## SnGe5Si8 (Cm, No. 8), neutral Ge vacancy defect (VGe) (next to 3 Ge and 1 Si), simulation box of 42 atoms
DFT (LDA) results
remark: doubtful: a label or description may not fit the structure that was computed
calculated gap between filled and empty levels: 0.000 eV

## Sc3GeTe2 (C2/c, No. 15)
DFT (LDA) results
density of states within about 0.4 eV of the Fermi level: 0.422 states/eV per atom

## Sc3Hf3MnBi2 (P-62m), neutral Hf vacancy, 27-atom cell
DFT-r2SCAN results
density of states within about 0.4 eV of the Fermi level: 0.675 states/eV per atom
spin polarisation near the Fermi level: 14.87 %
net spin moment of the cell: 4.123 μB
largest spin moment on one atom: 2.687 μB

## SnTa3 (P4/mmm, No. 123), neutral Sn-on-Ta antisite defect (SnTa) (site 2 of 2), simulation box of 32 atoms
DFT (LDA) results
density of states within about 0.4 eV of the Fermi level: 0.656 states/eV per atom

## ScTiSi (P4/nmm)
WC results
density of states within about 0.2 eV of the Fermi level: 0.885 states/eV per atom

## Sn3AuBa2 (Fmmm, No. 69), Pd substituting for Au (PdAu), substitution level 1/4
optB88-vdW results
density of states within about 0.4 eV of the Fermi level: 0.444 states/eV per atom

## B6Sb (R-3m, No. 166)
DFT-PBEsol results
mean electronic relative permittivity: 8.554
long-wavelength refractive index (mean over directions): 2.925

## HgCdTe2, Cu substituting for Hg (CuHg) in a sheet, substitution level 1/8
AM05 results
remark: doubtful
work function: 4.80 eV

## FeSc3C4 (Immm, No. 71), (0 1 0) slab, 10.8 Å thick film
DFT-HSE06 results
remark: doubtful
work function: 4.00 eV

## Cd3MgSe2Te2 (P3m1, No. 156), neutral Mg vacancy defect (VMg) (next to 3 Se and 1 Te), 48 atoms per supercell, pure elements as reference
DFT-PBEsol results
formation energy: 4.31 eV

## MgZrSb (I4/mmm), (001) surface, 14.7 Å film
DFT-HSE06 results
calculated band gap: 0.00 eV

## Al4GaIn3As8 (Pm, No. 6), neutral As vacancy defect (VAs) (site 8 of 8), simulation box of 32 atoms
DFT-r2SCAN results
mean outward shift of the defect site's first shell of neighbours: -0.197 Å
largest shift of a host atom: 0.543 Å

## NiGe4 (P4/nbm, No. 125)
DFT-PBEsol results
volume: 16.4 Å³ per atom

## TiNb5C6 (C2/m, No. 12)
DFT-r2SCAN results
density of states within about 0.4 eV of the Fermi level: 0.336 states/eV per atom

## NbWPd2Si2 (P21/m)
SevenNet-0 (machine-learned potential) results
bulk modulus: 202 GPa

## MgP2 (P43212, No. 96), Ca substituting for Mg (CaMg), substitution level 1/16
DFT-r2SCAN results
calculated widest gap near the Fermi level: 1.554 eV
calculated gap between filled and empty levels: 1.554 eV